Compound, Space group, Case, Method, Calculated band gap [eV]
tetragonal ordered Hf0.5Zr0.5Al3, "I4mm, No. 107", -, GGA-PBEsol, 0.00
Ti3Ru3As2P, P-62m, -, r2SCAN+rVV10, 0.00
Cs2Cu2GeTe4, Ibam, start: r²SCAN, GW (G0W0 from r2SCAN), 1.09
monoclinic Sb2OSeS, "C2/m, No. 12", -, HSE06+D3, 1.38
orthorhombic Pt5Si3, "Amm2, No. 38", -, GGA-PBEsol, 0.00
monoclinic BONH2, "P2_1/c, No. 14", -, HSE06+D3, 5.99
triclinic Sr2ZrTi(BO3)4, "P-1, No. 2", -, r²SCAN, 3.53
monoclinic LiAg2SbSeS3, "Pc, No. 7", -, HSE, 1.75